{"compound": "Ca4PNBr2", "space_group": "P2/m", "method": "DFT (r2SCAN)", "convex hull distance ΔE_hull [meV per atom]": 63, "atomization energy per atom [eV/atom]": 4.06, "density [g/cc]": 3.19}